{"compound": "(11-20)-oriented trigonal CaBi2O6 surface", "space_group": "P-31m", "system": "d_slab = 5.5 Å", "method": "SCAN+rVV10", "remark": "doubtful: it includes the strain energy of another functional's geometry", "surface energy per unit area [J/m^2]": 1.2}
{"compound": "rhombohedral Hf3Rh4In", "space_group": "R-3m", "system": "neutral missing In atom (v_{In}), 32-atom cell, chemical potentials of the pure elements", "method": "r²SCAN", "formation energy [eV]": 2.1}
{"compound": "TaW2Mo8", "space_group": "C2/m", "method": "PET-MAD-S 1.6 (machine-learned potential)", "Hill shear modulus [GPa]": 97.95, "Hill Young's modulus E_H [GPa]": 250.6, "Poisson's ratio (Hill)": 0.279, "longitudinal sound velocity v_l (polycrystalline) [km s⁻¹]": 5.073, "transverse sound velocity v_t of the polycrystalline aggregate [km s⁻¹]": 2.808, "Debye temperature (elastic) [K]": 369.6}
{"compound": "zinc metagermanate ilmenite", "system": "Te on the Ge site (Te_{Ge}), substituted fraction x = 1/8", "method": "SOGGA", "remark": "doubtful: it includes the strain energy of another functional's geometry", "substitutional energy [eV]": 3.7}